Calculated properties

Formula  Case  Method  Remark  Relative energy with respect to the wurtzite phase [meV per formula unit]
layered hexagonal (held flat) GaN with compensating vacancies on 4.17% of the cation sites and compensating vacancies on 4.17% of the N sites  stress-free, Ga46N46 cell  r2SCAN+rVV10  not checked against measurements  369.4